r2SCAN run on Y8PtAg2 (C2/m) finished: average Bader volume per Y atom = 22.0 Å³, average Bader volume per Pt atom = 45.0 Å³, average Bader volume per Ag atom = 40.9 Å³
r2SCAN run on Sr2CoN2 (I4/mmm) finished: average Bader volume per Sr atom = 18.2 Å³, average Bader volume per Co atom = 19.9 Å³, average Bader volume per N atom = 18.2 Å³